Computed values

Calculations on LiNOSi (R3m, no. 160) with HSE06+BSE yield a binding energy of the lowest direct exciton of 0.758 eV, an energy of the lowest bright exciton of 5.551 eV and a refractive index at 589 nm with excitons of 1.899.
Calculations on CaO (P63/mmc) (+1.5% biaxial strain in the (0001) plane) with HSE06+BSE yield a binding energy of the lowest direct exciton of 0.680 eV, an energy of the lowest bright exciton of 4.480 eV and a refractive index at 589 nm with excitons of 2.043. When unstrained CaO (Fm-3m) is measured, the refractive index is 1.838 (free lime in clinker).